Computed values

[r2SCAN+rVV10] CoGa3(NO2)4(NO3)16 (C2), (100) surface, no spin: surface energy per unit area = 0.18 J/m2
[DFT-HSE06] alpha-lanthanum metaborate: calculated energy gap = 7.40 eV
[DFT-r2SCAN] cubic Co3Lu (Pm-3m): maximum magnetic moment on an individual atom = 1.48 Bohr magnetons, μ0M = 0.79 T, spin polarization ratio at the Fermi energy (absolute value) = 89 %, energy advantage of parallel spin alignment over the best alternative arrangement = 87 meV per magnetic atom
[a learned potential (on structures that it relaxed and DFT didn't)] ZnSnF6 (R-3), ion: F, by: vacancy, directions: 3: 3D percolation barrier for fluorine vacancy hopping, computed with a machine-learning force field (MLFF) = 1.26 eV
[DFT-r2SCAN] trigonal Bi2RhMg (P-3m1), (10-10) facet: surface energy per unit area = 0.67 J/m2
[DFT-r2SCAN] tetragonal Sc2Si (I4/mcm): maximum magnetic moment on an individual atom = 0.44 Bohr magnetons, μ0M = 0.35 T, spin polarization ratio at the Fermi energy (absolute value) = 5 %, energy advantage of parallel spin alignment over the best alternative arrangement = 11 meV per magnetic atom
[DFT-r2SCAN] rhombohedral Co2FeSc (R-3m): volume = 13.6 Å3/atom
[DFT-r2SCAN] orthorhombic SnPtCa (Pnma), (101) facet: surface energy per unit area = 0.83 J/m2
[DFT-r2SCAN] tetragonal SnRh2Ho (I4/mmm) (remark: 4f moments left out): total magnetic moment per atom = 0.00 Bohr magnetons per atom
[r2SCAN+rVV10] triclinic Na2Mg(SO3)2·2H2O (P-1): E_form = -1.67 eV per atom
[DFT-r2SCAN] orthorhombic BeNd2SrO5 (Pna2_1): K0 = 148 GPa
[DFT-r2SCAN] TiAg3 (Pmmn), (001) surface: surface energy per unit area = 1.15 J/m2
[r2SCAN+rVV10] wurtz-kesterite copper zinc silicon selenide: volume = 20.9 Å3/atom
[r2SCAN+rVV10] orthorhombic InAu3Sb2 (Cmcm): E_form = -0.08 eV per atom
[DFT-r2SCAN] hexagonal PdNdP (P6_3/mmc): theoretical density = 7.72 g/cm^3, energy relative to the most stable decomposition products = -58 meV atom⁻¹, density of states at the Fermi level = 0.29 per eV per atom
[DFT-PBEsol] monoclinic Zr5ScN4 (C2/m): theoretical density = 6.54 g/cm^3, energy relative to the most stable decomposition products = 56 meV atom⁻¹, density of states at the Fermi level = 0.58 per eV per atom
[r2SCAN+rVV10] tetragonal InSi2Bi (I-42d): theoretical density = 5.49 g/cm^3, energy relative to the most stable decomposition products = 365 meV atom⁻¹, E_coh per atom = 3.36 eV per atom, density of states at the Fermi level = 0.02 per eV per atom
[DFT-r2SCAN] orthorhombic HfSc (Pmma): E_form = 0.04 eV per atom
[HSEsol] triclinic Al7Cd8ScSb8Te8 (P1): volume = 31.4 Å3/atom
[DFT-r2SCAN] Li2Ta4O11 (R-3c), (01-12) surface: surface energy per unit area = 1.08 J/m2
[DFT-r2SCAN] LaSc2Se4 (Cmcm): K0 = 71 GPa
[r2SCAN+rVV10] antiperovskite InY3C: shear modulus G = 72 GPa, Young's modulus = 168 GPa
[the RPA on the volume (on r2SCAN's orbitals)] orthorhombic InZr3N (Cmcm): RPA equilibrium volume = 18.26 Å3/atom
[DFT-HSE06] ScAsO3 (R3m): calculated smallest direct band-gap energy Eg,dir = 5.83 eV, calculated band gap with SOC = 5.68 eV, theoretical density = 3.83 g/cm^3, energy relative to the most stable decomposition products = 28 meV atom⁻¹